Compound  Space group  Case  Method  Result
hexagonal ThAg2 (10-11) surface  P6/mmm  10.3 Å slab  PBEsol  density of states within about 0.2 eV of the Fermi energy 0.835 states/eV per atom
tetragonal LaPd2Sb2  P4/nmm  -  LDA  density of states within about 0.4 eV of the Fermi energy 0.414 states/eV per atom
tetragonal CaPd2Ge2  I4/mmm  substitutional strontium impurity at the calcium site, 1 out of 5  r2SCAN  lattice parameter a 4.320 Å; lattice parameter c 10.18 Å; mean dopant–neighbour distance over the 16 closest atoms 3.336 Å; change in cell volume per atom 1.209 %
trigonal ordered Sc0.5Ga0.5N (11-20) surface  P3m1  10.1 Å slab  PW91  IP 4.43 eV
hexagonal ordered Si0.5Sn0.5 (10-10) surface  P6_3mc  11.1 Å film with H-terminated surfaces  PBEsol  EA 3.71 eV
TiMoAlC  P-6m2  neutral Al-on-Mo antisite, 32-atom cell  LDA  density of states within about 0.4 eV of the Fermi energy 0.459 states/eV per atom
InGaAsSb  P3m1  (11-20) surface, 4.3 Å film  PBEsol  surface energy per unit area 0.43 J/m^2
trigonal In3PbAl8  P-3m1  -  PBE  ρ 5.040 g/cc; average nearest-neighbour interatomic distance 2.910 Å; lattice parameter a 6.312 Å; lattice parameter c 7.329 Å; average distance from In to its 12 nearest neighbors 3.156 Å; average distance from Pb to its 12 nearest neighbors 3.194 Å